First-principles data

At the PBEsol level, BaCd$_{2}$S$_{3}$ [Cmmm, no. 65] shows a cell volume per atom of 27.0 Å³/atom.
At the PBEsol level, face-centered cubic platinum shows a K$_{0}$ of 285 GPa. When Pt (Fm-3m) is measured, the bulk modulus is 278.3 GPa (298 K, isothermal).
According to LDA, MnPtSb [F-43m] has a magnetic moment of 1.33 μB/atom. Experimentally, it has a saturation moment per atom of 1.38 μB (C1b, 0 K, slowly cooled from 850 C, ordered).
According to PBEsol, GdNaSSe [R3m, no. 160] ((0001) in-plane biaxial strain of +1.5%) has a magnetic moment of 1.75 μB/atom.
At the PBE+D3(BJ) level, AlB2N2P [Cm] (+0.5% biaxial strain in the (001) plane) shows a ΔE vs. the undeformed cell of 0.374 meV atom⁻¹ and a mean in-plane stress σ$_{∥}$ (positive = tensile) of 1.089 GPa.
According to PBE+U, CoLi$_{3}$O$_{4}$Rb$_{2}$ [Ibam, no. 72] has a ΔE$_{f}$ of -1.79 eV per atom.
At the HSEsol level, 2H-CuAlO2 [P63/mmc] (at 8 GPa) shows a theoretical VBM–CBM gap of 3.72 eV.
According to LDA, B$_{2}$NP [R3m, no. 160] (biaxially strained by +1.6% in the (11$\bar{2}$0) plane, cell otherwise fixed) has a lowest optical phonon frequency at Γ (imaginary shown as negative) of 303.8 1/cm.
According to MEAM (force field), Fe$_{2}$MnNi$_{9}$ [Cmmm, no. 65] ((100) in-plane biaxial strain of +1.5%) has a ΔE vs. the undeformed cell of 5.065 meV atom⁻¹ and a mean in-plane stress σ$_{∥}$ (positive = tensile) of 4.736 GPa.
At the LDA level, Fe2RuPd [P4/mmm] (remark: not the ground state) shows a magnetic moment of 1.18 μB/atom.
At the r2SCAN level, L12 FeNi$_{3}$ ((001) in-plane biaxial strain of -3%) shows a magnetic moment of 1.31 μB/atom. When unstrained Fe0.25Ni0.75 (Pm-3m) is measured, the saturation moment per atom is 1.22 μB (single crystal, 300 K, atomically ordered, volume magnetization).
According to r2SCAN, Al$_{3}$Ga$_{2}$Sb$_{5}$ [Imm2, no. 44] has a cell volume per atom of 29.3 Å³/atom.